Task: estimate the PBEsol on r2SCAN+rVV10 geometries result for perovskite CaTiO₃ with 2 K on the Ca site and 1 O vacancy in 8 formula units (lowest-energy configuration found, zero stress, space group Pm, pseudocubic axes with a ≤ b ≤ c) (remark: not checked against measurements).
Answer: mean Born effective charge of Ti along a 6.49 e, mean Born effective charge of Ti along b 6.78 e, mean Born effective charge of Ti along c 6.58 e, mean Born effective charge of O along a -3.02 e, mean Born effective charge of O along b -3.10 e and mean Born effective charge of O along c -3.02 e

Task: estimate the PBEsol on r2SCAN+rVV10 geometries result for a perovskite BaTiO₃ supercell of 8 formula units with 2 Ba replaced by Na and 1 O removed (lowest-energy configuration found, zero stress, space group Pm, pseudocubic axes with a ≤ b ≤ c) (remark: not checked against measurements).
Answer: mean Born effective charge of Ti along a 6.83 e, mean Born effective charge of Ti along b 5.79 e, mean Born effective charge of Ti along c 5.61 e, mean Born effective charge of O along a -3.17 e, mean Born effective charge of O along b -2.84 e and mean Born effective charge of O along c -2.78 e

Task: estimate the PBEsol on r2SCAN+rVV10 geometries result for Na/Nb co-doped CaTiO₃ perovskite (1 Na replacing Ca and 1 Nb replacing Ti per 8 f.u.) (one SQS realization, zero-stress geometry, s.g. P1, a ≤ b ≤ c in pseudocubic notation) (remark: not checked against measurements).
Answer: mean Born effective charge of Ti along a 6.94 e, mean Born effective charge of Ti along b 6.84 e, mean Born effective charge of Ti along c 6.65 e, mean Born effective charge of Nb along a 7.89 e, mean Born effective charge of Nb along b 7.71 e and mean Born effective charge of Nb along c 7.83 e